First-principles data

formula & symmetry & method & atomic volume [Å3/atom] \\
\hline
LiYAu4 & F-43m & r2SCAN & 19.6 \\